Computed values

BPSe₂S₂ [P-4] by G0W0@r2SCAN → least direct gap by G0W0 from r2SCAN 2.91 eV, excess of the least direct gap over the band gap by G0W0 from r2SCAN 0.00 eV
CsLaCdSe3 [Cmcm] by G0W0@r2SCAN → least direct gap by G0W0 from r2SCAN 3.46 eV, excess of the least direct gap over the band gap by G0W0 from r2SCAN 0.00 eV
Mg₂RuH₆ [Fm-3m], start: r²SCAN by G0W0@r2SCAN → least direct gap by G0W0 from r2SCAN 4.74 eV, excess of the least direct gap over the band gap by G0W0 from r2SCAN 0.00 eV
Sr₄Ca₂Se₃Cl₆ [P31m], start: r²SCAN by G0W0@r2SCAN → least direct gap by G0W0 from r2SCAN 5.80 eV, excess of the least direct gap over the band gap by G0W0 from r2SCAN 0.12 eV
scheelite-type lithium scandium tetrafluoride by G0W0@r2SCAN → least direct gap by G0W0 from r2SCAN 11.28 eV, excess of the least direct gap over the band gap by G0W0 from r2SCAN 0.04 eV
CaPb₂I₆ [I-4m2], start: r²SCAN by G0W0@r2SCAN → least direct gap by G0W0 from r2SCAN 2.87 eV, excess of the least direct gap over the band gap by G0W0 from r2SCAN 0.00 eV
Th₂ZnP₂O₂ [P-4m2], start: r²SCAN by G0W0@r2SCAN → least direct gap by G0W0 from r2SCAN 0.88 eV, excess of the least direct gap over the band gap by G0W0 from r2SCAN 0.00 eV
TlIF₆ [R-3], start: r²SCAN by G0W0@r2SCAN → least direct gap by G0W0 from r2SCAN 6.79 eV, excess of the least direct gap over the band gap by G0W0 from r2SCAN 0.30 eV